Hg2Sn2Se3Te (Amm2); MS-PBEl; average DOS within approximately ±0.2 eV of the Fermi level: 0.347 states/eV per atom